Relaxed structures from a DFT study of Te on P's site next to a vacancy of Ga in GaP (F-43m)

They can include metastable forms, forms that only their symmetry keeps from distorting, and reference structures, such as a clean host or a free molecule. Many lattices were held, and may come from another functional. Learned potentials proposed many of the starting structures, and made any amorphous part.

A supercell with the defect (107 Ga, 107 P and 1 Te atoms, charge +1, net moment 3 μB), relaxed in HSE06:
215
Lattice="0 0 16.3558 0 16.3559 0 -16.3559 0 0" pbc="T T T"
Ga -8.177 2.724 -0.001
Ga -5.449 5.451 -0.001
Ga -0.001 10.895 0.009
Ga -13.621 13.631 0.009
Ga -2.721 13.629 0
Ga 0.001 16.351 0
P -9.498 6.772 1.291
P -14.995 1.36 1.362
P -9.541 1.364 1.362
P -4.089 1.363 1.365
P -12.273 4.08 1.357
P -6.82 4.094 1.359
P -1.374 4.079 1.365
P -15.029 6.788 1.365
P -4.09 6.815 1.362
P -6.806 9.547 1.357
P -1.37 9.54 1.364
P -14.978 12.252 1.365
P -9.514 12.303 1.365
P -4.086 12.269 1.362
P -12.266 15 1.364
P -6.805 15.004 1.365
P -1.357 14.987 1.365
Te -11.971 9.245 1.658
Ga -13.633 0.004 2.728
Ga -8.176 0.005 2.726
Ga -10.906 2.723 2.724
Ga -5.453 2.727 2.728
Ga -0.006 2.719 2.722
Ga -13.647 5.434 2.706
Ga -2.731 5.45 2.726
Ga -8.179 5.453 2.746
Ga -5.449 8.18 2.724
Ga -0.018 8.177 2.727
Ga -8.16 10.921 2.705
Ga -2.73 10.907 2.728
Ga -16.352 13.626 2.733
Ga -10.903 13.647 2.727
Ga -5.445 13.636 2.722
Ga -2.724 16.354 2.725
Ga -13.677 10.951 2.829
P -12.267 1.364 4.089
P -6.815 1.365 4.089
P -1.366 1.363 4.091
P -15.001 4.082 4.093
P -9.542 4.085 4.088
P -4.092 4.089 4.089
P -12.338 6.773 4.131
P -6.811 6.816 4.088
P -1.369 6.812 4.091
P -15.028 9.538 4.116
P -4.09 9.542 4.089
P -9.499 9.612 4.131
P -12.265 12.302 4.116
P -6.808 12.275 4.093
P -1.368 12.269 4.091
P -14.996 14.998 4.091
P -9.539 14.999 4.091
P -4.089 14.996 4.091
Ga -10.904 0.005 5.454
Ga -5.452 0.003 5.452
Ga -0.005 0.003 5.455
Ga -13.631 2.724 5.453
Ga -8.175 2.725 5.455
Ga -2.729 2.726 5.452
Ga -5.451 5.449 5.455
Ga -10.885 5.454 5.45
Ga -0.006 5.451 5.452
Ga -13.647 8.198 5.47
Ga -8.18 8.158 5.45
Ga -2.731 8.178 5.454
Ga -10.925 10.921 5.47
Ga -5.45 10.905 5.452
Ga -0.025 10.915 5.474
Ga -8.177 13.635 5.452
Ga -2.729 13.634 5.455
Ga -13.641 13.655 5.475
P -14.994 1.364 6.817
P -9.541 1.365 6.814
P -4.09 1.364 6.816
P -12.271 4.094 6.81
P -6.815 4.089 6.815
P -1.366 4.088 6.815
P -15.001 6.81 6.822
P -9.542 6.816 6.819
P -4.092 6.815 6.814
P -12.273 9.547 6.824
P -6.82 9.545 6.81
P -1.375 9.539 6.825
P -14.997 12.271 6.821
P -9.536 12.275 6.821
P -4.09 12.268 6.817
P -12.265 15.005 6.825
P -6.815 14.995 6.815
P -1.364 14.994 6.818
Ga -13.633 0.004 8.185
Ga -8.177 0.003 8.178
Ga -2.727 0.001 8.179
Ga -10.902 2.727 8.176
Ga -5.452 2.726 8.178
Ga -0.003 2.726 8.178
Ga -8.175 5.449 8.179
Ga -13.631 5.451 8.18
Ga -2.729 5.451 8.178
Ga -10.906 8.18 8.181
Ga -5.453 8.176 8.176
Ga -0.006 8.182 8.184
Ga -13.637 10.911 8.186
Ga -8.177 10.905 8.18
Ga -2.73 10.907 8.185
Ga -10.908 13.636 8.184
Ga -5.452 13.633 8.178
Ga -0.004 13.633 8.185
P -12.265 1.363 9.54
P -6.814 1.364 9.54
P -1.363 1.362 9.542
P -14.994 4.087 9.54
P -9.541 4.089 9.538
P -4.09 4.088 9.54
P -12.268 6.815 9.539
P -6.815 6.815 9.538
P -1.366 6.813 9.541
P -14.995 9.542 9.543
P -9.541 9.542 9.539
P -4.089 9.539 9.54
P -12.268 12.269 9.543
P -6.813 12.268 9.54
P -1.362 12.266 9.546
P -14.992 14.992 9.546
P -9.539 14.996 9.541
P -4.088 14.993 9.542
Ga -5.451 0.001 10.903
Ga -13.633 2.719 10.9
Ga -8.177 2.726 10.901
Ga -2.727 2.725 10.903
Ga -10.904 5.45 10.899
Ga -0.005 5.449 10.901
Ga -5.452 5.451 10.9
Ga -13.633 8.176 10.9
Ga -8.176 8.178 10.899
Ga -2.724 8.179 10.906
Ga -10.902 10.906 10.9
Ga -5.445 10.907 10.9
Ga 0.001 10.904 10.909
Ga -13.63 13.629 10.909
Ga -8.175 13.635 10.901
Ga -2.724 13.631 10.905
Ga -10.905 16.354 10.906
Ga -0.001 16.354 10.905
P -14.992 1.358 12.268
P -9.539 1.363 12.264
P -4.088 1.362 12.267
P -12.265 4.079 12.255
P -6.814 4.089 12.264
P -1.364 4.086 12.266
P -14.996 6.813 12.261
P -9.538 6.812 12.261
P -4.089 6.812 12.263
P -12.266 9.54 12.259
P -6.805 9.539 12.255
P -1.357 9.539 12.273
P -14.988 12.262 12.275
P -9.539 12.27 12.262
P -4.084 12.266 12.267
P -12.265 14.987 12.273
P -6.812 14.994 12.266
P -1.36 14.99 12.27
Ga -8.175 0.003 13.625
Ga -10.908 2.719 13.623
Ga -5.452 2.726 13.627
Ga -0.003 2.719 13.626
Ga -13.642 5.429 13.605
Ga -2.729 5.449 13.625
Ga -8.177 5.451 13.624
Ga -16.352 8.17 13.633
Ga -10.903 8.177 13.612
Ga -5.445 8.182 13.623
Ga -13.621 10.895 13.629
Ga -8.155 10.916 13.605
Ga -2.721 10.904 13.631
Ga -16.353 13.627 13.632
Ga -10.896 13.626 13.633
Ga -5.445 13.634 13.626
Ga -13.63 16.351 13.631
Ga -2.724 16.354 13.628
P -12.268 1.36 14.99
P -6.813 1.364 14.992
P -1.362 1.358 14.993
P -14.998 4.083 14.988
P -9.536 4.082 14.985
P -4.09 4.087 14.991
P -12.264 6.788 14.957
P -6.808 6.81 14.984
P -1.368 6.813 14.99
P -14.978 9.538 15.007
P -9.514 9.538 14.957
P -4.086 9.542 14.99
P -12.264 12.252 15.007
P -6.809 12.271 14.988
P -1.355 12.262 14.998
P -14.988 14.984 14.998
P -9.539 14.998 14.99
P -4.084 14.992 14.993
Ga -13.637 2.718 16.349
Ga -10.924 5.433 16.338
Ga -0.025 5.429 16.344
Ga -13.677 8.075 16.308
Ga -8.159 8.198 16.338
Ga -5.444 10.911 16.349
Ga -10.801 10.951 16.308
Ga -8.155 13.655 16.344
Ga -10.902 0.004 16.353
Ga -5.444 0.004 16.352
Ga -2.73 2.719 16.353
Ga -2.73 8.176 16.353

A supercell with the defect (107 Ga, 107 P and 1 Te atoms, charge +1, net moment 1 μB), relaxed in HSE06:
215
Lattice="0 0 16.3558 0 16.3559 0 -16.3559 0 0" pbc="T T T"
Ga -8.174 2.726 -0.001
Ga -2.72 2.73 0.006
Ga -5.453 5.449 -0.001
Ga -13.629 8.175 -0.001
Ga -10.903 10.904 0
Ga -5.454 16.349 0.007
P -14.944 12.21 1.294
P -14.971 1.397 1.362
P -9.539 1.365 1.362
P -4.081 1.356 1.362
P -12.258 4.1 1.364
P -6.812 4.086 1.364
P -1.362 4.096 1.363
P -14.992 6.816 1.362
P -9.541 6.816 1.364
P -4.091 6.813 1.361
P -12.269 9.542 1.36
P -6.825 9.533 1.364
P -1.367 9.53 1.356
P -4.118 12.245 1.364
P -9.542 12.267 1.362
P -12.259 14.998 1.358
P -6.821 14.992 1.364
Te -1.084 14.722 1.634
Ga -13.619 0.013 2.702
Ga -8.181 0.002 2.728
Ga -10.899 2.731 2.721
Ga -5.452 2.726 2.73
Ga 0 2.743 2.726
Ga -13.627 5.456 2.726
Ga -8.177 5.451 2.724
Ga -2.729 5.455 2.728
Ga -10.903 8.178 2.728
Ga -5.456 8.173 2.721
Ga -0.001 8.174 2.725
Ga -13.628 10.899 2.748
Ga -8.182 10.902 2.726
Ga -2.736 10.889 2.702
Ga -10.901 13.631 2.725
Ga -5.466 13.63 2.726
Ga -2.775 0.053 2.815
P -12.265 1.367 4.092
P -6.819 1.365 4.09
P -1.362 1.397 4.113
P -14.991 4.095 4.09
P -9.541 4.09 4.091
P -4.092 4.094 4.09
P -12.266 6.816 4.09
P -6.817 6.816 4.091
P -1.363 6.816 4.089
P -14.992 9.532 4.091
P -9.542 9.541 4.089
P -4.093 9.537 4.092
P -12.262 12.266 4.089
P -6.819 12.266 4.09
P -9.542 14.993 4.089
P -4.118 14.992 4.111
P -14.944 15.062 4.146
P -1.426 12.205 4.15
Ga -10.903 0 5.452
Ga -5.474 0.01 5.471
Ga -0.021 0.018 5.471
Ga -13.63 2.731 5.452
Ga -8.18 2.729 5.454
Ga -2.736 2.75 5.472
Ga -10.903 5.454 5.453
Ga -5.456 5.454 5.454
Ga 0 5.456 5.454
Ga -13.624 8.173 5.457
Ga -8.18 8.178 5.452
Ga -2.726 8.175 5.453
Ga -16.332 10.893 5.463
Ga -10.901 10.9 5.456
Ga -5.456 10.905 5.451
Ga -13.628 13.608 5.456
Ga -8.182 13.63 5.454
Ga -2.736 13.654 5.466
P -14.989 1.371 6.822
P -9.542 1.363 6.815
P -4.093 1.367 6.819
P -12.266 4.09 6.815
P -6.816 4.09 6.817
P -1.362 4.1 6.824
P -14.992 6.815 6.816
P -9.541 6.816 6.816
P -4.091 6.816 6.816
P -12.266 9.54 6.816
P -6.816 9.541 6.814
P -1.367 9.538 6.817
P -14.992 12.265 6.824
P -9.542 12.267 6.815
P -4.093 12.263 6.819
P -12.269 14.996 6.814
P -6.825 14.992 6.822
P -1.367 15 6.826
Ga -13.629 0.001 8.18
Ga -8.182 0.003 8.183
Ga -2.734 0.008 8.186
Ga -10.903 2.728 8.178
Ga -5.456 2.729 8.183
Ga -0.004 2.733 8.185
Ga -13.629 5.454 8.178
Ga -8.179 5.453 8.179
Ga -2.729 5.456 8.184
Ga -16.352 8.175 8.181
Ga -10.903 8.177 8.179
Ga -5.454 8.178 8.178
Ga -13.624 10.899 8.183
Ga -8.18 10.904 8.177
Ga -2.726 10.903 8.181
Ga -10.903 13.627 8.178
Ga -5.456 13.635 8.182
Ga -0.001 13.631 8.182
P -12.265 1.364 9.54
P -6.815 1.363 9.544
P -1.364 1.366 9.543
P -14.991 4.092 9.541
P -9.54 4.089 9.541
P -4.089 4.089 9.544
P -12.266 6.815 9.54
P -6.815 6.815 9.541
P -1.362 6.814 9.541
P -14.992 9.54 9.54
P -9.541 9.54 9.54
P -4.091 9.54 9.54
P -12.266 12.266 9.54
P -6.817 12.265 9.54
P -1.363 12.267 9.54
P -14.992 14.994 9.54
P -9.541 14.992 9.54
P -4.091 14.994 9.543
Ga -16.354 0.003 10.9
Ga -10.897 0.003 10.899
Ga -5.453 0.001 10.907
Ga -13.627 2.73 10.902
Ga -8.177 2.728 10.905
Ga -2.727 2.726 10.907
Ga -10.902 5.453 10.903
Ga -5.453 5.451 10.905
Ga -0.001 5.451 10.905
Ga -13.629 8.177 10.902
Ga -8.179 8.177 10.903
Ga -2.729 8.172 10.9
Ga -10.903 10.903 10.902
Ga -5.456 10.902 10.902
Ga 0 10.902 10.9
Ga -13.627 13.63 10.9
Ga -8.177 13.632 10.905
Ga -2.729 13.628 10.9
P -14.992 1.366 12.262
P -9.537 1.363 12.267
P -4.087 1.36 12.272
P -12.264 4.09 12.266
P -6.813 4.087 12.269
P -1.362 4.087 12.269
P -14.991 6.814 12.264
P -9.54 6.815 12.267
P -4.089 6.811 12.267
P -12.266 9.541 12.265
P -6.816 9.539 12.266
P -1.362 9.532 12.256
P -14.991 12.265 12.261
P -9.541 12.265 12.265
P -4.092 12.266 12.262
P -12.258 14.992 12.256
P -6.812 14.992 12.27
P -1.362 14.992 12.259
Ga -13.61 0.011 13.606
Ga -8.174 0.001 13.63
Ga -16.351 2.727 13.628
Ga -10.898 2.729 13.626
Ga -5.451 2.724 13.632
Ga -2.727 5.448 13.629
Ga -13.627 5.454 13.626
Ga -8.177 5.451 13.628
Ga -10.903 8.178 13.628
Ga -5.456 8.172 13.626
Ga -0.004 8.171 13.623
Ga -13.63 10.904 13.624
Ga -8.18 10.902 13.627
Ga -2.736 10.883 13.605
Ga -10.899 13.635 13.625
Ga -5.452 13.625 13.63
Ga 0 13.63 13.613
Ga -2.72 16.349 13.626
P -12.262 1.367 14.988
P -6.809 1.359 14.996
P -1.365 1.359 14.997
P -14.992 4.094 14.989
P -9.537 4.089 14.993
P -4.087 4.084 14.996
P -12.265 6.816 14.992
P -6.815 6.812 14.993
P -1.364 6.812 14.99
P -14.989 9.534 14.984
P -9.542 9.54 14.992
P -4.093 9.536 14.988
P -1.362 12.242 14.958
P -12.265 12.263 14.989
P -6.819 12.266 14.991
P -14.971 14.994 14.959
P -9.539 14.994 14.991
P -4.081 14.993 15
Ga -10.897 0.007 16.349
Ga -16.268 0.055 16.3
Ga -13.61 2.75 16.345
Ga -2.733 8.169 16.348
Ga -5.474 10.885 16.346
Ga -0.021 10.885 16.338
Ga -2.774 13.54 16.303
Ga -13.619 13.654 16.343
Ga -16.354 5.456 16.353
Ga -10.897 5.456 16.353
Ga -8.182 8.172 16.353
Ga -8.181 13.628 16.354
